First-principles data

Ir2BeZn intermetallic (space group Fm-3m) | r2SCAN | volume per atom 12.3 Å³/atom
Li2LaO2(OH) (space group P21/m) | r2SCAN | static dielectric constant ε0 14.7
yttrium copper sulfide (YCuS2) (space group Pnma) | r2SCAN with independent particles and HSE06's gap, at 589 nm | birefringence Δn at 589 nm for a photon energy below the direct gap 0.188 | real part of the refractive index at 589 nm (provided the direct gap exceeds the photon energy) 2.78
potassium lithium niobium sulfide (KLi2NbS4) (space group I-42m) | r2SCAN, of the electrons alone, at long wavelengths | refractive index 2.088 | refractive index anisotropy (Δn) 0.055
IrPS (space group P213) | DD-r2SCANH with spin-orbit coupling | minimum direct energy gap less the fundamental gap with the dielectric-dependent hybrid DD-r²SCANH 0.54 eV
Si17N21 (space group C2/m) | r2SCAN | smallest splitting between the lowest and next conduction bands near the conduction band minimum 0.01 eV | minimum splitting between the top two valence bands near the VBM 0.36 eV | absolute CBM offset between spin channels 0.00 eV | absolute VBM offset between spin channels 0.00 eV
Sb2O3 (space group Fd-3m) | r2SCAN+rVV10 | net magnetization 0.00 Bohr magnetons per atom
thorium rhodium hydride (ThRhH6) (space group F-43m) | linear response in PBEsol | λ 0.33
mercury chloride (HgCl2) (space group Pnma) | r2SCAN, of the electrons alone, at long wavelengths | refractive index anisotropy (Δn) 0.243 | refractive index 1.913 [experiment: refractive index 1.859 (at 589 nm, 298 K)]
RbSnF3 (space group R3c) | r2SCAN | volumetric mass density 4.06 g/cc | ΔE vs. competing phases 41 meV atom⁻¹ | energy of cohesion 3.99 eV per atom
BaI2O6 (space group R3) | HSE06 | calculated direct gap Eg^dir 4.42 eV
titanium palladium silicide (Ti3Pd2Si3) (space group Cmcm) | r2SCAN | E_form -0.78 eV per atom
ordered Hf0.5Ti0.5Ru (space group R-3m) | r2SCAN | volumetric mass density 11.36 g/cc | ΔE vs. competing phases 27 meV atom⁻¹ | energy of cohesion 6.73 eV per atom | N(EF) 0.21 per eV per atom
sodium silver chloride (NaAgCl2) (space group P4/mmm) | r2SCAN | net magnetization 0.00 Bohr magnetons per atom
MoBTe3 (space group P-3m1) | r2SCAN+D4, averaged at 300 K | mean hole effective mass mh* 1.45 m₀
TaOCl3 (space group Immm) | r2SCAN+rVV10 | volume per atom 23.7 Å³/atom
sodium calcium nitride (NaCa3N) (space group P63/mmc) | r2SCAN | bulk resistivity at room temperature 13.1 μΩ·cm
copper zinc germanide (Cu2Zn2Ge) (space group P-3m1) | r2SCAN | E_form 0.02 eV per atom
tantalum iridium silicide (Ta3Ir2Si3) (space group Cmcm) | a learned potential, which relaxed it where DFT didn't | volume after relaxation with a machine-learning potential only 14.88 Å³/atom | formation energy from geometry optimization with a machine learning interatomic potential alone -0.673 eV per atom | ML-potential energy above competing phases at the potential's own optimised structure 104 meV atom⁻¹
BaMg2P2 (space group P-3m1), temperature: 600, doping: 21 | a constant relaxation time in r2SCAN with spin-orbit coupling | thermoelectric power for 10²¹ electrons/cm³ at 600 K assuming a constant relaxation time -80 μV K⁻¹ | thermopower at 600 K for hole doping of 10²¹ cm⁻³ within the constant scattering time approximation 125 μV K⁻¹
titanium aluminum boride (Ti2AlB2) (space group P-6m2) | PBEsol, at 300 K with vibrations | atomic volume at 300 K with phonon contributions (PBEsol) 11.97 Å³/atom
strontium beryllium nitride (SrBe2N2) (space group I4/mcm) | r2SCAN | volumetric mass density 3.75 g/cc | ΔE vs. competing phases -122 meV atom⁻¹ | energy of cohesion 5.02 eV per atom
CuAuSn intermetallic (space group Pnma) | a learned potential, quasi-harmonic to first order, on a structure that the potential relaxed and DFT didn't | average linear thermal expansion coefficient at 300 K (machine-learning potential) 15.3 ppm/K | average Grüneisen parameter at 300 K from a machine-learning potential 2.21 | αV KT (300 K, ML potential) 4.94 MPa/K | a-axis CTE at 300 K (MLIP) 18.0 ppm/K | αb (300 K, MLIP) 14.8 ppm/K | thermal expansion coefficient along the c axis at 300 K from a machine-learned potential 13.1 ppm/K
IrBe2 intermetallic (space group P4/nmm) | PBEsol | volumetric mass density 11.78 g/cc | N(EF) 0.39 per eV per atom